| Formula | System | Functional | Remark | Result |
|---|---|---|---|---|
| transition state in the aqueous oxidation of the Ge-H bond of Ge(SiH3)2(OH)-H (a cluster model of SiGe) by peracetic acid | 3 further explicit waters, etchant at 1 mol/L, one-step oxidation; at this point: Ge-O forms, H-O forms, Ge-H breaks, O-O breaks and 2 H transfers | ωB97M-V/SMD//B3LYP-D4 | probably too high, as this functional overestimates saddles with a long O-O bond | Wiberg index of the scissile Ge–H bond to the leaving group 0.66; IAO atomic charge at the Ge centre 0.54 e; q_IAO(leaving H) 0.01 e; Ge-O Wiberg bond order (forming bond) 0.11 |
| fifth transition state in the aqueous oxidation of the Ge-H bond of GeF3-H by HO2⁻ | 3 further explicit waters, etchant at 1 mol/L, multistep oxidation; at this point: H-O forms, Ge-H breaks and O-O breaks | ωB97M-V/SMD//B3LYP-D4 | probably too high, as this functional overestimates saddles with a long O-O bond | Wiberg index of the scissile Ge–H bond to the leaving group 0.58; IAO atomic charge at the Ge centre 1.60 e; q_IAO(leaving H) -0.10 e |
| second transition state in the aqueous oxidation of the Ge-H bond of Ge(OH)3-H by HO2⁻ | 3 further explicit waters, etchant at 1 mol/L, multistep oxidation; at this point: H-O forms, Ge-H breaks and O-O breaks | ωB97M-V/SMD//B3LYP-D4 | probably too high, as this functional overestimates saddles with a long O-O bond | Wiberg index of the scissile Ge–H bond to the leaving group 0.53; IAO atomic charge at the Ge centre 1.53 e; q_IAO(leaving H) -0.05 e |
| GeH(SiH3)F-H (solvent: water) | pre-attack state, target bond denoted by the dash | ωB97M-V/SMD//B3LYP-D4 | - | Wiberg index of the scissile Ge–H bond to the leaving group 0.94; IAO atomic charge at the Ge centre 0.73 e; q_IAO(leaving H) -0.09 e; HOMO level -10.237 eV; LUMO eigenvalue (state may have diffuse character) 0.957 eV |
| intermediate in the aqueous oxidation of the Ge-H bond of GeH(SiH3)(OH)-H (a cluster model of SiGe) by HO2⁻ | 3 further explicit waters, etchant at 1 mol/L, multistep oxidation; at this point: adduct | ωB97M-V/SMD//B3LYP-D4 | - | Wiberg index of the scissile Ge–H bond to the leaving group 0.92; IAO atomic charge at the Ge centre 0.64 e; q_IAO(leaving H) -0.12 e |
| transition state in the aqueous cleavage of the Ge-H bond of GeH(GeH3)2-H (a cluster model of germanium) by water | 1 further explicit water, in pure water, direct path with no adduct; at this point: Ge-O forms, Ge-H breaks and H transfer | ωB97M-V/SMD//B3LYP-D4 | - | Wiberg index of the scissile Ge–H bond to the leaving group 0.28; IAO atomic charge at the Ge centre 0.43 e; q_IAO(leaving H) -0.51 e; Ge-O Wiberg bond order (forming bond) 0.47 |
| first intermediate in the aqueous cleavage of the Ge-H bond of GeH(SiH3)F-H (a cluster model of SiGe) by OH⁻ | 3 further explicit waters, etchant at 1 mol/L, associative path; at this point: adduct | ωB97M-V/SMD//B3LYP-D4 | - | Wiberg index of the scissile Ge–H bond to the leaving group 0.93; IAO atomic charge at the Ge centre 0.66 e; q_IAO(leaving H) -0.12 e; new-bond Ge–O Wiberg index 0.54 |
| intermediate in the aqueous oxidation of the Ge-H bond of GeH(SiH3)F-H (a cluster model of SiGe) by HO2⁻ | 3 further explicit waters, etchant at 1 mol/L, multistep oxidation; at this point: adduct | ωB97M-V/SMD//B3LYP-D4 | - | Wiberg index of the scissile Ge–H bond to the leaving group 0.92; IAO atomic charge at the Ge centre 0.67 e; q_IAO(leaving H) -0.11 e; new-bond Ge–O Wiberg index 0.45 |
| the transition state in the aqueous cleavage of the Ge-H bond of GeH(GeH3)2-H (a cluster model of germanium) by HF | 3 further explicit waters, etchant at 1 mol/L, direct path with no adduct; at this point: Ge-F forms, Ge-H breaks and 4 H transfers | ωB97M-V/SMD//B3LYP-D4 | - | Wiberg index of the scissile Ge–H bond to the leaving group 0.46; IAO atomic charge at the Ge centre 0.39 e; q_IAO(leaving H) -0.23 e; Ge-F Wiberg bond order (forming bond) 0.28 |
| first intermediate in the aqueous cleavage of the Ge-H bond of Ge(GeH3)2(OH)-H (a cluster model of germanium) by OH⁻ | 3 further explicit waters, etchant at 1 mol/L, associative path; at this point: adduct | ωB97M-V/SMD//B3LYP-D4 | - | Wiberg index of the scissile Ge–H bond to the leaving group 0.93; IAO atomic charge at the Ge centre 0.58 e; q_IAO(leaving H) -0.11 e |
| transition state in the aqueous cleavage of the Ge-H bond of GeH(SiH3)(OH)-H (a cluster model of SiGe) by water | 3 further explicit waters, in pure water, direct path with no adduct; at this point: Ge-O forms, Ge-H breaks and 3 H transfers | ωB97M-V/SMD//B3LYP-D4 | - | Wiberg index of the scissile Ge–H bond to the leaving group 0.47; IAO atomic charge at the Ge centre 0.84 e; q_IAO(leaving H) -0.29 e; Ge-O Wiberg bond order (forming bond) 0.65 |
| aqueous Ge(GeH3)2F-H | before any attack on the bond shown by the dash | ωB97M-V/SMD//B3LYP-D4 | - | Wiberg index of the scissile Ge–H bond to the leaving group 0.94; IAO atomic charge at the Ge centre 0.63 e; q_IAO(leaving H) -0.09 e; HOMO level -9.342 eV; LUMO eigenvalue (state may have diffuse character) 1.012 eV |
| the first transition state in the aqueous oxidation of the Ge-H bond of Ge(OH)3-H by peracetic acid | 3 further explicit waters, etchant at 1 mol/L, multistep oxidation; at this point: Ge-O forms and 2 H transfers | ωB97M-V/SMD//B3LYP-D4 | - | Wiberg index of the scissile Ge–H bond to the leaving group 0.85; IAO atomic charge at the Ge centre 1.45 e; q_IAO(leaving H) -0.13 e; Ge-O Wiberg bond order (forming bond) 0.30 |
| transition state in the aqueous oxidation of the Ge-H bond of GeH(GeH3)2-H (a cluster model of germanium) by HO2⁻ | 3 further explicit waters, etchant at 1 mol/L, one-step oxidation; at this point: Ge-O forms, H-O forms, Ge-H breaks and O-O breaks | ωB97M-V/SMD//B3LYP-D4 | probably too high, as this functional overestimates saddles with a long O-O bond | Wiberg index of the scissile Ge–H bond to the leaving group 0.61; IAO atomic charge at the Ge centre 0.17 e; q_IAO(leaving H) 0.07 e; Ge-O Wiberg bond order (forming bond) 0.16 |
| Ge(GeH3)F2-H (solvent: water) | pre-attack state, target bond denoted by the dash | ωB97M-V/SMD//B3LYP-D4 | - | Wiberg index of the scissile Ge–H bond to the leaving group 0.91; IAO atomic charge at the Ge centre 1.17 e; q_IAO(leaving H) -0.09 e; HOMO level -10.334 eV; LUMO eigenvalue (state may have diffuse character) 1.119 eV |
| the second transition state in the aqueous oxidation of the Ge-H bond of Ge(SiH3)F2-H (a cluster model of SiGe) by H2O2 | 3 further explicit waters, etchant at 1 mol/L, multistep oxidation; at this point: H-O forms, Ge-H breaks and O-O breaks | ωB97M-V/SMD//B3LYP-D4 | probably too high, as this functional overestimates saddles with a long O-O bond | Wiberg index of the scissile Ge–H bond to the leaving group 0.63; IAO atomic charge at the Ge centre 1.17 e; q_IAO(leaving H) -0.03 e |